DFT results

Crystal & System & Functional & Remark & Overall reaction energy per atom removed [eV] \\
\hline
F-terminated m-HfO2(-111) (18.3 F nm⁻²) & reaction Hf* + 4 F* + TMEDA(g) → Hf vacancy + HfF4(TMEDA)(g) (TMEDA = tetramethylethylenediamine) at a top Hf atom (originally bonded to 6 F; already out on the surface, 6.3 Å from its lattice site), surface: rebuilt, cell area: 1.31 nm² & rev-vdW-DF2//r²SCAN+rVV10 & not checked against measurements; the surface has many rebuilt forms, and lower ones may exist; the surface is metastable, as it has a lower form & 0.17 \\
GaF3(01-12) slab at its fivefold-coordinated site & reaction Ga* + 3 F* + CH3SH(g) → Ga vacancy + GaF2(SCH3)(g) + HF(g) at a top Ga atom (originally bonded to 5 F), 2.01 nm² slab cell & RPBE//r²SCAN+rVV10 & r2SCAN+rVV10 missed its lab check on which materials etch & 2.01 \\
β-ZrF4(100) with one ZrF4 adunit & reaction Zr* + 4 F* + 3 CH3COOH(g) → ZrF(CH3COO)3(g) + 3 HF(g) at the added Zr atom (originally bonded to 6 F), 1.54 nm² slab cell & RPBE//r²SCAN+rVV10 & r2SCAN+rVV10 missed its lab check on which materials etch & 0.84 \\
sixfold-coordinated site on ScF3(100) & reaction Sc* + 3 F* + 3 HNMe2(g) → Sc vacancy + Sc(NMe2)3(g) + 3 HF(g) at a top Sc atom (originally bonded to 6 F), 1.62 nm² slab cell & ωB97M-V//r²SCAN+rVV10 & r2SCAN+rVV10 missed its lab check on which materials etch; includes a rearrangement of the surface; the vacancy's form may be peculiar to r2SCAN+rVV10 & 8.72 \\
HfF4(100) with a single HfF4 unit added & reaction Hf* + 4 F* + 4 H2(g) → HfH4(g) + 4 HF(g) at the added Hf atom (originally bonded to 6 F), 1.52 nm² slab cell & RPBE//r²SCAN+rVV10 & r2SCAN+rVV10 missed its lab check on which materials etch & 8.81 \\
(001) SnF4 & reaction Sn* + 4 F* + 4 CH3SH(g) → Sn vacancy + Sn(SCH3)4(g) + 4 HF(g) at a top Sn atom (originally bonded to 6 F), 1.65 nm² slab cell & RPBE//r²SCAN+rVV10 & r2SCAN+rVV10 missed its lab check on which materials etch & 1.17 \\